Calculated properties

With PBE, we obtain for ordered PbSnSTe₀.₅Se₀.₅ [Pm] (periodic 2/2 multilayer) (remark: doubtful) a CBM effective mass of 0.43 m₀.